Computed values

Q: What does r2SCAN+D4 give for monoclinic HgPSeS$_{2}$ (C2/m) (at the lattice parameters of ZnPSeS$_{2}$)?
A: The computed direct band gap is 1.574 eV.

Task: estimate the LAK result for tetragonal CaZrSb (P4/nmm).
Answer: density of states within about 0.2 eV of the Fermi energy 0.290 states/eV per atom